First-principles data

Al2O3 (space group P21/c, No. 14) | r²SCAN | nearest neighbours (Al–O) 1.80 Å